{"formula": "Sc6Bi2SbS3", "sg": "C2/m, no. 12", "xc": "hybrid DFT (HSE06)", "calculated energy band gap [eV]": 0.00}
{"formula": "WIrNi2Ge2", "sg": "P4mm, no. 99", "xc": "HISS", "calculated energy band gap [eV]": 0.00}
{"formula": "Mn3Co3Ni2", "sg": "Immm, no. 71", "case": "+3% equibiaxial strain in (100), other strain components zero", "xc": "DFT (PBEsol)", "calculated energy band gap [eV]": 0.00}
{"formula": "PbMn2SeTe2", "sg": "P3m1, no. 156", "xc": "DFT (r2SCAN)", "remark": "not the ground state", "calculated energy band gap [eV]": 0.53}
{"formula": "MoPtSi", "sg": "Cmmm", "xc": "DFT (r2SCAN)", "calculated energy band gap [eV]": 0.00}
{"formula": "Cs2NiBrCl5", "sg": "I4mm, no. 107", "case": "+2.4% equibiaxial strain in (001), other strain components zero", "xc": "sX-LDA", "calculated energy band gap [eV]": 1.41}
{"formula": "YOs2Ge2", "sg": "I4/mmm", "xc": "hybrid DFT (HSE06)", "calculated energy band gap [eV]": 0.00}
{"formula": "CsCl-type MnRh", "case": "120° spin-spiral state", "xc": "DFT-LDA", "calculated energy band gap [eV]": 0.00}
{"formula": "Mo3RuIrPt", "sg": "Amm2, no. 38", "case": "under uniaxial strain of +2.4% in the [001] direction, other dimensions fixed", "xc": "DFT (r2SCAN)", "calculated energy band gap [eV]": 0.00}
{"formula": "Na2TlAsO4", "sg": "I-42m, no. 121", "case": "keeping the Na2TlPO4 lattice", "xc": "hybrid DFT (HSE06)", "calculated energy band gap [eV]": 4.38}
{"formula": "Pd2TeSe6", "sg": "P-31m, no. 162", "xc": "WC", "calculated energy band gap [eV]": 0.00}
{"formula": "Ba2SnTeS6", "sg": "Pmn21, no. 31", "xc": "DFT (r2SCAN)", "calculated energy band gap [eV]": 1.01}
{"formula": "B-Ta2O5", "case": "(001) plane strained biaxially by +0.5%", "experiment": "Ta2O5 (phase not stated): band gap 4.0 eV (n-type)", "xc": "evGW0@r2SCAN", "calculated energy band gap [eV]": 4.88}
{"formula": "Ir2PtNi", "sg": "P4/mmm, no. 123", "xc": "optB88-vdW", "calculated energy band gap [eV]": 0.00}
{"formula": "SrAu2B2", "sg": "Fddd", "case": "on the lattice of SrIr2B2", "xc": "DFT-LDA", "calculated energy band gap [eV]": 0.00}
{"formula": "AgMgInTe3", "sg": "Cm", "xc": "DFT (PBEsol)", "calculated energy band gap [eV]": 0.38}
{"formula": "zircon GdVO4", "xc": "DFT (r2SCAN)", "calculated energy band gap [eV]": 3.29}
{"formula": "ZrMnO4", "sg": "P21/c, no. 14", "case": "external pressure of 1.5 GPa", "xc": "hybrid DFT (HSE06)", "calculated energy band gap [eV]": 2.37}
{"formula": "LaCN2Cl", "sg": "P21/m, no. 11", "case": "(001) plane strained biaxially by -1.2%", "xc": "HSE06@PBE", "calculated energy band gap [eV]": 5.19}
{"formula": "ZnK2CdF6", "sg": "P4/mmm, no. 123", "case": "external pressure of 3 GPa", "xc": "vdW-DF-cx", "calculated energy band gap [eV]": 3.26}
{"formula": "Pd7Sn3", "sg": "C2/m", "xc": "hybrid DFT (HSE06)", "calculated energy band gap [eV]": 0.00}
{"formula": "PuSi2", "sg": "P6/mmm, no. 191", "xc": "DFT (PBEsol)", "remark": "not the ground state", "calculated energy band gap [eV]": 0.00}
{"formula": "RhCo6Al", "sg": "P-6m2, no. 187", "xc": "PBEsol+SOC", "calculated energy band gap [eV]": 0.00}
{"formula": "Ti4TaCrSi4", "sg": "P3m1, no. 156", "xc": "PBEsol+DMFT", "calculated energy band gap [eV]": 0.00}